Computed values

We ran r2SCAN ΔSCF on r2SCAN+rVV10 geometries on an Al atom (bonded to 3 Cl, and to F of the surface) of intact adsorbed AlCl3 on β-Si3N4(0001) with 6.0 F and 6.0 NH per nm² (coverage 0.67 per nm²) (remark: not checked against measurements) and found that its shift in Al 2p3/2 core ionisation energy relative to aluminum attached to 3 Cl in AlCl3 gas is -1.64 eV, its initial-state contribution to the Al 2p3/2 core-level shift relative to Al bonded to 3 Cl in gas-phase AlCl3 is -0.77 eV and its screening term in ΔE_B(Al 2p3/2) relative to Al bound to 3 Cl in AlCl3(g) is -0.87 eV.
When a Zn atom (bonded to 4 O at 1.98 to 2.17 Å and 1 F at 2.19 Å; bonded to the added F; 7.0 Å into the amorphous InGaZnO4 from the other interface) at an O vacancy with added F (charge +1; 6.3 Å into the amorphous InGaZnO4 from the interface) in a stack of amorphous Al2O3 on amorphous InGaZnO4 is calculated with HSE06 ΔSCF (remark: atoms' shifts narrowly missed their lab check; one small model of the interface), the Zn 2p chemical shift from the average binding energy in the bulk-like region of the amorphous InGaZnO4 in the absence of the defect is 0.87 eV.
When the reaction Ru(Me-amd)(CO)* → Ru(CO)* + Me-amd* on Ru(10-15) precovered with 11.8 O per nm² (1.35 nm² cell, Me-amd: N,N'-dimethylacetamidinate) is calculated with rev-vdW-DF2 (remark: this method missed its lab check on clean surfaces' barriers; the layer rearranges into a higher form than its reference, and a lower one may exist; the saddle has no imaginary mode on a rigid slab; the search may have missed a lower arrangement of the layer; DFT didn't follow the whole path), the reverse activation barrier from the separately adsorbed products is 2.87 eV.
When the reaction Sn* + 4 F* + 2 iPrOH(g) → Sn vacancy + SnF2(OiPr)2(g) + 2 HF(g) at a top Sn atom (originally bonded to 5 O and 1 F) on fluorinated rutile SnO2 (110) facet with 9.3 × 10¹⁴ F atoms/cm² (1.29 nm² cell) is calculated with HSE06-D3(BJ)//r2SCAN+rVV10 (remark: r2SCAN+rVV10 missed its lab check on which materials etch; sensitive to the slab's thickness), the net reaction energy per atom removed is 6.03 eV.
When an O atom (bonded to 2 Ga and 1 Zn; 2.37 Å from the defect) at interstitial H (charge -1; as H on metal; nearest metals Zn at 1.7 Å, Ga at 1.7 Å, Zn at 2.5 Å, Ga at 2.9 Å and Ga at 3.1 Å) in gallium zinc oxide (amorphous, 5 Ga per 1 Zn) is calculated with LAK on r2SCAN geometries (remark: such values missed their lab check; a learned potential made the glass; usually not the lowest form at this charge), the ¹⁷O quadrupolar coupling constant C_Q is 5.43 MHz.
When an O vacancy with added OH near the interface of SiO2 on Si(001) (model 2) (0.8 Å into the Si from interface 1) is calculated with HSE06 (remark: one site in one model; this method missed its lab check), the 29Si isotropic hyperfine interaction at the main spin-bearing atom, charge state 0 is -82.3 MHz.
We ran r2SCAN on an interstitial C atom in Ta (tantalum) in P42/mnm (most stable site, C next to 7 Ta) (remark: rough, from a coarse k-mesh) and found that its relaxation volume ΔV_rel is 5.8 Å³.
When an interstitial Pt atom in zinc-blende gallium arsenide (charge +1, spin 1/2, about C1 symmetry, nucleus: As with 1 Pt at 2.36 Å and 3 Ga at 2.44 to 2.75 Å, with the most spin) is calculated with DD-PBE0 on HSE06 geometries (remark: the isotropic part lacks core polarization), the isotropic hyperfine coupling to arsenic-75 is 19.5 MHz and the b(⁷⁵As) (anisotropic hf term, A∥ = a + 2b) is 124 MHz.
We ran HSE06 on near-interfacial nitrogen vacancy in the Si3N4/GaN(1-100) system (3.4 Å into the GaN from interface 2, at a site bonded to 4 Ga) (remark: one site in one model; this method missed its lab check) and found that its effective correlation energy U (negative for negative-U behavior), charge state 0 is 0.11 eV.
We ran HSE06 on Mg on Si's site next to interstitial F in 4H-SiC in P63mc (on the hexagonal site of Si, net spin 1 μB at charge -2 and 0 μB at charge -3) (remark: one charge is never the lowest (negative U); the pair isn't bound at some charges) and found that its E(2-/3-) - E_VBM is 2.11 eV and its E_CBM - E(2-/3-) is 1.03 eV.
When a Se vacancy with added F near the interface of h-BN on monolayer WSe2 (1.6 Å into the monolayer WSe2 from interface 1) is calculated with HISS (remark: one site in one model; includes a wider rearrangement of the stack; not checked against measurements), the passivation reaction energy (negative if exothermic) exchanging atoms with F2 molecules at a Fermi level at mid-gap of monolayer WSe2 is -3.51 eV and the passivation reaction energy (negative if exothermic) from HF, releasing 1/2 H2 (Fermi level at mid-gap of monolayer WSe2) is -0.47 eV.
We ran r2SCAN+rVV10 on the band of the O-H stretch of OH bonded to Hf (one mode per cell) at the reacting site before the step O-H* + MoF6 → O-MoF5* + HF on hydroxylated monoclinic HfO2(-111) with terminal and bridging OH densities of 2.3 and 2.3 nm⁻² respectively (1.3 nm² cell) (remark: not checked against measurements; other bonds also changed, which the equation doesn't show) and found that its infrared intensity per cell for polarization perpendicular to the surface is 13 km/mol.